First-principles data

[PBE0-D3(BJ)//ωB97X-D3(BJ)] the gas-phase dissociation InCl2(NEtMe) → InCl2 + NEtMe (remark: not checked against measurements): dissociation energy at 0 K = 2.20 eV
[ωB97M-V//ωB97X-D3(BJ)] gas-phase dissociation Ir(CO)(PMe3) → Ir(CO) + PMe3 (remark: not checked against measurements): dissociation energy at 0 K = 2.30 eV
[B2GP-PLYP-D3(BJ)//ωB97X-D3(BJ)] gas-phase dissociation Mo(MeCp)(CO)2(NO) → Mo(MeCp)(CO)2 + NO (remark: not checked against measurements): dissociation energy at 0 K = 4.01 eV
[PBE0-D3(BJ)//ωB97X-D3(BJ)] the gas-phase dissociation HfCpMe → HfCp + CH3 (remark: not checked against measurements): dissociation energy at 0 K = 3.07 eV
[B2GP-PLYP-D3(BJ)//ωB97X-D3(BJ)] gas-phase dissociation MoCpH(CO) → MoH(CO) + Cp (remark: not checked against measurements): dissociation energy at 0 K = 4.45 eV
[CCSD(T)//ωB97X-D3(BJ)] the gas-phase dissociation RuCl3(NH2) → RuCl3 + NH2 (remark: not checked against measurements; some of this molecule's thresholds have a large triples correction): dissociation energy at 0 K = 2.54 eV
[PBE0-D3(BJ)//ωB97X-D3(BJ)] the gas-phase dissociation AlH2(OiPr) → AlH(OiPr) + H (remark: not checked against measurements): dissociation energy at 0 K = 3.37 eV
[B2GP-PLYP-D3(BJ)//ωB97X-D3(BJ)] gas-phase dissociation SiH2(OMe) → SiH2 + OCH3 (remark: not checked against measurements): dissociation energy at 0 K = 3.80 eV